formula, symmetry, method, magnetic moment [μB/atom]
Na4MgCr3O12, C2/c, r²SCAN, 0.0